Computed values

ordered GeI1.5Br0.5 [#12] by r²SCAN+rVV10 => average net Bader charge per Ge atom 0.81 e, average net Bader charge per I atom -0.37 e, average net Bader charge per Br atom -0.51 e
ScRh2Pt [#123] by DFT (r2SCAN) => average net Bader charge per Sc atom 1.64 e, average net Bader charge per Rh atom -0.40 e, average net Bader charge per Pt atom -0.84 e
HfPd14Zn [#123] by DFT (r2SCAN) => average net Bader charge per Hf atom 1.87 e, average net Bader charge per Pd atom -0.18 e, average net Bader charge per Zn atom 0.60 e
Pt2RhSb [#123] by DFT (r2SCAN) => average net Bader charge per Pt atom -0.43 e, average net Bader charge per Rh atom -0.11 e, average net Bader charge per Sb atom 0.97 e
C20H8NiS12 [#2] by r²SCAN+rVV10 => average net Bader charge per Ni atom 0.58 e, average net Bader charge per C atom -0.17 e, average net Bader charge per H atom 0.06 e, average net Bader charge per S atom 0.20 e
TiPt2Zn [#139] by DFT (r2SCAN) => average net Bader charge per Ti atom 1.60 e, average net Bader charge per Pt atom -1.00 e, average net Bader charge per Zn atom 0.41 e
RaSr3Ti4O12 [P4/mmm] by DFT (r2SCAN) => average net Bader charge per Ra atom 1.60 e, average net Bader charge per Sr atom 1.63 e, average net Bader charge per Ti atom 2.33 e, average net Bader charge per O atom -1.32 e
Y2Mn12P7 [#174] by DFT (r2SCAN) => average net Bader charge per Y atom 1.68 e, average net Bader charge per Mn atom 0.58 e, average net Bader charge per P atom -1.47 e